{"formula": "orthorhombic CsKMgPb intermetallic", "sg": "Amm2, orthorhombic", "xc": "PBEsol", "shear sound speed (polycrystalline) [km/s]": 1.169, "Θ_D (elastic) [K]": 110.7}
{"formula": "KSnH", "sg": "P21/m", "xc": "PBEsol", "shear sound speed (polycrystalline) [km/s]": 1.724, "Θ_D (elastic) [K]": 190.9}
{"formula": "tetragonal TiMnIrCu intermetallic", "sg": "P42/mmc, tetragonal", "xc": "PBEsol", "shear sound speed (polycrystalline) [km/s]": 2.794, "Θ_D (elastic) [K]": 394.3}
{"formula": "trigonal cesium tin bismuth bromide CsSnBiBr6", "sg": "P-31m, trigonal", "xc": "PET-OMAD-S+D3(BJ) (machine-learned potential)", "shear sound speed (polycrystalline) [km/s]": 0.618, "Θ_D (elastic) [K]": 63.16}
{"formula": "tetragonal Zr2MnPt9 intermetallic", "sg": "P4/mmm, tetragonal", "xc": "r2SCAN", "shear sound speed (polycrystalline) [km/s]": 2.358, "Θ_D (elastic) [K]": 312.9}
{"formula": "rhombohedral Mo7Co intermetallic", "sg": "R-3m, rhombohedral", "xc": "PBEsol", "remark": "not the ground state", "shear sound speed (polycrystalline) [km/s]": 3.151, "Θ_D (elastic) [K]": 428.5}
{"formula": "monoclinic NaO2Br", "sg": "C2/c, monoclinic", "case": "using the NaO2Cl cell parameters", "xc": "PBEsol", "shear sound speed (polycrystalline) [km/s]": 1.979, "Θ_D (elastic) [K]": 267.4}
{"formula": "tetragonal Sc3Cu4 intermetallic", "sg": "I4/mmm, tetragonal", "xc": "PBEsol", "shear sound speed (polycrystalline) [km/s]": 2.615, "Θ_D (elastic) [K]": 346.2}
{"formula": "tetragonal HfZrAg intermetallic", "sg": "P4/mmm, tetragonal", "xc": "r2SCAN", "shear sound speed (polycrystalline) [km/s]": 2.218, "Θ_D (elastic) [K]": 268.5}
{"formula": "orthorhombic sodium thallium indium bromide Na2TlInBr4", "sg": "Imma, orthorhombic", "xc": "PET-MAD-S 1.6 (machine-learned potential)", "shear sound speed (polycrystalline) [km/s]": 1.447, "Θ_D (elastic) [K]": 152.5}
{"formula": "tetragonal CaSrB4C4", "sg": "P4/mcc, tetragonal", "xc": "PET-OMAD-S (machine-learned potential)", "shear sound speed (polycrystalline) [km/s]": 5.289, "Θ_D (elastic) [K]": 783.5}
{"formula": "monoclinic Al2Au2SeS3", "sg": "C2, monoclinic", "case": "using the Ag2Al2SeS3 cell parameters", "xc": "r2SCAN", "shear sound speed (polycrystalline) [km/s]": 1.749, "Θ_D (elastic) [K]": 207.1}
{"formula": "tetragonal Li3In intermetallic", "sg": "I4/mmm, tetragonal", "xc": "HSE12s", "shear sound speed (polycrystalline) [km/s]": 2.193, "Θ_D (elastic) [K]": 274.2}
{"formula": "tetragonal Mn3Pt5 intermetallic", "sg": "P4/mmm, tetragonal", "xc": "r2SCAN", "remark": "not the ground state", "shear sound speed (polycrystalline) [km/s]": 2.147, "Θ_D (elastic) [K]": 290.6}
{"formula": "tetragonal Ta2MnPd9 intermetallic", "sg": "P4/mmm, tetragonal", "xc": "r2SCAN", "shear sound speed (polycrystalline) [km/s]": 2.662, "Θ_D (elastic) [K]": 358.0}
{"formula": "Gd2C", "sg": "R-3m", "xc": "HSE06", "shear sound speed (polycrystalline) [km/s]": 1.906, "Θ_D (elastic) [K]": 219.1}
{"formula": "PdSe2", "sg": "Pa-3", "xc": "r²SCAN+D3(BJ)", "shear sound speed (polycrystalline) [km/s]": 1.580, "Θ_D (elastic) [K]": 196.9}
{"formula": "monoclinic Sr2Ir intermetallic", "sg": "C2/m, monoclinic", "xc": "HSE06", "shear sound speed (polycrystalline) [km/s]": 1.496, "Θ_D (elastic) [K]": 156.0}
{"formula": "monoclinic Fe2S3N", "sg": "Cc, monoclinic", "xc": "PET-OMat-S (machine-learned potential)", "shear sound speed (polycrystalline) [km/s]": 4.795, "Θ_D (elastic) [K]": 689.8}
{"formula": "tetragonal CrPt2Cu intermetallic", "sg": "P4/mmm, tetragonal", "xc": "r2SCAN", "shear sound speed (polycrystalline) [km/s]": 2.555, "Θ_D (elastic) [K]": 353.6}
{"formula": "rhombohedral copper chromium tantalum sulfide Cu2Cr3TaS8", "sg": "R-3m, rhombohedral", "xc": "PBEsol", "remark": "not the ground state", "shear sound speed (polycrystalline) [km/s]": 2.787, "Θ_D (elastic) [K]": 363.4}
{"formula": "rhombohedral MgMnCo2 intermetallic", "sg": "R-3m, rhombohedral", "xc": "PBEsol", "remark": "doubtful", "shear sound speed (polycrystalline) [km/s]": 3.207, "Θ_D (elastic) [K]": 467.8}
{"formula": "MgAg2GeTe4", "sg": "Ama2", "xc": "PET-OMAD-S (machine-learned potential)", "shear sound speed (polycrystalline) [km/s]": 1.595, "Θ_D (elastic) [K]": 169.6}
{"formula": "monoclinic In5P3As2", "sg": "C2, monoclinic", "xc": "PBEsol", "shear sound speed (polycrystalline) [km/s]": 2.416, "Θ_D (elastic) [K]": 269.4}
{"formula": "orthorhombic VBa2O3H", "sg": "Immm, orthorhombic", "xc": "PBEsol", "remark": "doubtful: it relaxed to a cell whose proportions differ from the given one's by over 8%", "shear sound speed (polycrystalline) [km/s]": 2.926, "Θ_D (elastic) [K]": 399.1}
{"formula": "trigonal CrRhGa intermetallic", "sg": "P3m1, trigonal", "xc": "PBEsol", "remark": "doubtful", "shear sound speed (polycrystalline) [km/s]": 2.688, "Θ_D (elastic) [K]": 380.5}
{"formula": "tetragonal Al4GaP4As", "sg": "I-4, tetragonal", "xc": "r2SCAN", "shear sound speed (polycrystalline) [km/s]": 4.159, "Θ_D (elastic) [K]": 499.3}
{"formula": "rhombohedral AlB4P3As2", "sg": "R3m, rhombohedral", "xc": "GFN1-xTB (tight binding)", "shear sound speed (polycrystalline) [km/s]": 4.682, "Θ_D (elastic) [K]": 639.4}
{"formula": "tetragonal MnIr8 intermetallic", "sg": "I4/mmm, tetragonal", "xc": "r2SCAN", "shear sound speed (polycrystalline) [km/s]": 3.179, "Θ_D (elastic) [K]": 434.5}
{"formula": "orthorhombic LaMgNO", "sg": "Pca21, orthorhombic", "xc": "PBEsol", "shear sound speed (polycrystalline) [km/s]": 2.714, "Θ_D (elastic) [K]": 363.5}
{"formula": "orthorhombic strontium magnesium lanthanum oxide SrMgLa2O5", "sg": "Immm, orthorhombic", "xc": "PBEsol", "shear sound speed (polycrystalline) [km/s]": 2.639, "Θ_D (elastic) [K]": 359.2}
{"formula": "trigonal hafnium titanium bismuth arsenide Hf3TiBi2As2", "sg": "P-3m1, trigonal", "case": "P-3m1 atomic arrangement with 50% mixed pairs", "xc": "PET-MAD-S 1.6 (machine-learned potential)", "shear sound speed (polycrystalline) [km/s]": 2.296, "Θ_D (elastic) [K]": 272.5}